Computed values

formula	system	method	remark	κ_lat(300 K) at a defect concentration of 1×10¹⁷ cm⁻³ [W m-1 K-1]	phonon thermal conductivity at 300 K and a defect density of 1 × 10¹⁸ cm⁻³ [W m-1 K-1]	lattice thermal conductivity κ_l (300 K, 1e19 defects/cm³) [W m-1 K-1]	κ_latt(300 K) at a defect concentration of 1×10²⁰ cm⁻³ [W m-1 K-1]
4H-silicon carbide	iron at the carbon position (Fe_C), 4H structure, k-site C replaced by Fe, charge-neutral, relaxed to an off-site interstitial-plus-vacancy-type configuration, average over all directions	HSE06 (partly with r²SCAN force constants) + T-matrix and Boltzmann transport	the same calculation in r2SCAN missed its lab check; from a small supercell, whose images affect the defect strongly	468	441	327	164